Simulation summary

At the r2SCAN+rVV10 level, the band of the Si-N stretch of NH2 bonded to Si (mixed with the motion of the slab's own bonds; 4 modes per cell) at the reacting site after the step N-H* + HfCl4 → N-HfCl3* + HCl on (101) surface of α-cristobalite SiO2 with 4.9 NH2 groups per nm² (1.6 nm² cell) (remark: such values missed their lab check in r2SCAN+rVV10; one of several forms of this termination; the product may have lower forms) shows a harmonic band position averaged over modes with intensities as weights of 884 1/cm and a harmonic wavenumber after deuteration (H → D) of 842 1/cm.